DFT results

Calculations on the elementary step cyclo[C(CH$_{2}$CH$_{3}$)CH$_{2}$CH$_{2}$CH$_{2}$CH$_{2}$]* → cyclo[C(CH$_{2}$CH$_{3}$)CH$_{2}$CH$_{2}$CH$_{2}$CH]* + H* on the Ru(10-15) surface with harmonic transition-state theory on r²SCAN+rVV10//rev-vdW-DF2 (remark: the same calculation in rev-vdW-DF2 missed its lab check on barriers) yield a decadic logarithm of the forward rate coefficient in s⁻¹ at 200 °C of 13.0, a decadic logarithm of the forward rate coefficient in s⁻¹ at 300 °C of 13.1, a decadic logarithm of the forward rate coefficient in s⁻¹ at 400 °C of 13.1 and a log10 k$_{b}$ (s⁻¹ per site, unit coverages) at 300 °C of 4.5.